Computed values

Calculations on Ag23PbZnO4(PO4)7 (P1) with r2SCANh yield a calculated band gap of 1.24 eV. Calculations on triclinic Ti₁₅Sn₄MoO₄₀ (P1, #1) with r2SCANh yield a calculated band gap of 1.25 eV. Calculations on triclinic ZnSbO₃F (P1̄, #2) with HSE06 yield a calculated band gap of 3.19 eV. Calculations on tetragonal CoPt₂Al₂ (I4/mmm, #139) with PBEsol yield a calculated band gap of 0.00 eV.